First-principles data

1. non-crystalline HfO₂ with 6.7 surface OH groups per square nanometer, reaction [C6H6N]* + HfCpCl3 → Cl* + [C6H6N]Hf(C5H5)Cl2 (HfCpCl3 = trichloro(cyclopentadienyl)hafnium) at a full inhibitor layer of aniline (bound by aniline + OH* → C6H6N* + H2O; 4.2 per nm²), less one molecule per cell,, slab cell with a surface area of 1.19 nm²: r2SCAN+rVV10 (remark: not checked against measurements; one patch of a glass that a learned potential made) ΔE, separated reactants → separated products 0.25 eV
2. bare Ru(0001), bis(ethylcyclopentadienyl)ruthenium adsorbed on a full inhibitor layer of p-toluidine (bound by toluidine → C7H8N* + ½ H2; 1.9 per nm²), 1.57 nm² cell: optB88-vdW//r2SCAN+rVV10 (remark: not checked against measurements) molecular adsorption energy (negative if bound) -1.02 eV
3. amorphous MoO3 with 4.1 OH per nm² (a model of molybdenum's native oxide), carrying the product of O-H* + Ru(acac)2(CO)2 → O-Ru(acac)(CO)2* + Hacac, reaction Ru(acac)(CO)2* + H2 → RuH(CO)2* + Hacac, 1.46 nm² cell, gas at 10 Pa: transition-state theory on rev-vdW-DF2//r2SCAN+rVV10 (remark: not checked against measurements; one patch of a glass that a learned potential made; the precursor's own reaction is doubtful) Arrhenius activation energy for product desorption into the gas phase at 250 °C 1.03 eV, log10 of the first-order rate constant for desorption of the gaseous product in s⁻¹ at 250 °C 8.0
4. W (110), bare, reaction Ru(EtCp)2 → Ru(EtCp)* + EtCp* (Ru(EtCp)2 = bis(ethylcyclopentadienyl)ruthenium) at a full inhibitor layer of butanethiol (bound by BuSH → C4H9S* + ½ H2; 6.1 per nm²), less one molecule per cell,, 10 Pa gas pressure, 1.48 nm² cell: transition-state theory on optB88-vdW//r2SCAN+rVV10 (remark: not checked against measurements; a structure isn't fully relaxed; from a constrained structure, not a true saddle; the reference layer relaxed to a lower form; with estimated vibrations) log10 of the rate constant from the adsorbed state in s⁻¹ at 250 °C -35.3
5. Mo (110), bare, reaction [C4H9S]* + InCp → C5H5* + [C4H9S]In (InCp = (cyclopentadienyl)indium) at a full inhibitor layer of butanethiol (bound by BuSH → C4H9S* + ½ H2; 5.9 per nm²), less one molecule per cell,, 10 Pa gas pressure, 1.54 nm² cell: transition-state theory on rev-vdW-DF2//r2SCAN+rVV10 (remark: not checked against measurements; from a constrained structure, not a true saddle; with estimated vibrations) log10(r_net / s⁻¹) per site at 150 °C, competing reactions neglected -17.1, log10(r_net / s⁻¹) per site at 250 °C, competing reactions neglected -12.7, log10(r_net / s⁻¹) per site at 350 °C, competing reactions neglected -9.7
6. bare cubic TaN(100), distorted, reaction Hf(NMe2)4 → C8H23HfN4* + H* (by C-H scission, on the surface's metal atoms; Hf(NMe2)4 = tetrakis(dimethylamido)hafnium), 1.54 nm² cell: RPBE//r2SCAN+rVV10 (remark: not checked against measurements; a structure isn't fully relaxed; its electronic state is in doubt; the ideal slab's distortion is peculiar to this cell) reaction energy from the separated reactants to the adsorbed products, with the surface annealed -0.30 eV
7. hydroxylated monoclinic ZrO2(-111), with 4.5 bridging OH per nm², carrying the product of Mo(PhEt)2 → Mo(PhEt)* + PhEt, H2 adsorbed, slab cell with a surface area of 1.33 nm²: transition-state theory on optB88-vdW//r2SCAN+rVV10 (remark: not checked against measurements; the precursor's own reaction is doubtful) Arrhenius activation energy Ea,des for desorption of the intact molecule, T = 250 °C 0.11 eV, log10(k_des/s⁻¹) for molecular desorption at 150 °C 12.6, log10(k_des/s⁻¹) for molecular desorption at 250 °C 12.8, log10(k_des/s⁻¹) for molecular desorption at 350 °C 13.0, log10(k_des/s⁻¹) for molecular desorption at 450 °C 13.1
8. NH-terminated TiN(111) (a full NH monolayer on the sites of the next N layer), reaction Ru(tmm)(CO)3 → Ru(tmm)(CO)2* + CO (Ru(tmm)(CO)3 = tricarbonyl(trimethylenemethane)ruthenium), 10 Pa gas pressure, 0.93 nm² cell: transition-state theory on r2SCAN+rVV10 (remark: this method missed its lab check on sticking probabilities; a product has no bond to the surface, and might desorb) decadic logarithm of the reverse reaction rate constant, k in s⁻¹, at 250 °C 9.1
9. β-phase Si₃N₄ (0001) facet with areal densities [Si-H] = 6.0 nm⁻² and [NH] = 6.0 nm⁻², reaction Si-H* + Ru(dmbd)(CO)3 → Si-Ru(CO)3(dmbd·H)* (Ru(dmbd)(CO)3 = tricarbonyl(2,3-dimethylbutadiene)ruthenium), slab cell with a surface area of 1.50 nm²: rev-vdW-DF2//r2SCAN+rVV10 (remark: not checked against measurements) energy change of reaction from isolated reactants to adsorbed products 0.74 eV
10. Cu(100), with half a layer of Cl in fourfold hollows (c(2×2)), Mo(CO)6 adsorbed, 1.01 nm² cell: r2SCAN+rVV10 adsorption-induced dipole moment per cell, positive if its positive end points away from the surface 0.01 e Å, work function change ΔΦ on adsorption -0.02 eV, zero-point correction to the adsorption energy, ΔE_ZPE 0.01 eV, entropy of adsorption in the harmonic approximation at 250 °C and 1 bar -164 J/(mol K)
11. non-crystalline SiO₂ with 4.1 surface OH groups per square nanometer, reaction O-H* + Ru(EtCp)2 → O-Ru(EtCp)* + EtCpH (Ru(EtCp)2 = bis(ethylcyclopentadienyl)ruthenium) at a full inhibitor layer of phenylphosphonic acid (bound by PhPO3H2 + OH* → PC6H6O3* + H2O; 3.4 per nm²), less one molecule per cell,, slab cell with a surface area of 1.45 nm²: HSE06-D3(BJ)//r2SCAN+rVV10 (remark: not checked against measurements; from a constrained structure, not a true saddle; one patch of a glass that a learned potential made; the slab has a lower form) transition-state level, with the zero of energy at the separated reactants 1.72 eV, activation energy Ea referenced to the adsorbed state 2.65 eV
12. amorphous Al2O3 with 7.2 OH per nm², bis(acetylacetonato)dioxomolybdenum adsorbed on a full inhibitor layer of (dimethylamino)trimethylsilane (bound by SiMe3(NMe2) + H* → SiC3H9* + C2H7N; 2.7 per nm²), 1.11 nm² cell, gas at 10 Pa: transition-state theory on ωB97M-V//r2SCAN+rVV10 (remark: not checked against measurements; one patch of a glass that a learned potential made; the slab has a lower form; with estimated vibrations) base-10 logarithm of the equilibrium fractional coverage of the intact adsorbate at 250 °C, without reactions -6.0
13. hydrogen-terminated silicon (110) surface with one H atom on each topmost Si, reaction MoOCl4 → MoOCl3* + Cl* (opening one of the surface's Si-Si bonds), 10 Pa gas pressure, 1.25 nm² cell: transition-state theory on r2SCAN+rVV10 (remark: this method missed its lab check on sticking probabilities; a higher saddle may lie on the way; a spin crossing wasn't calculated; a structure isn't fully relaxed; an approximate top, which may be no true saddle; an electron probably moves on adsorption; its electronic state is in doubt; the path runs on past a lower product; the product can fall back, so it assumes a further step that takes 1 s) log10(r_net / s⁻¹) per site at 150 °C, competing reactions neglected -18.9, log10(r_net / s⁻¹) per site at 250 °C, competing reactions neglected -17.7, log10(r_net / s⁻¹) per site at 350 °C, competing reactions neglected -16.9, log10(r_net / s⁻¹) per site at 450 °C, competing reactions neglected -16.3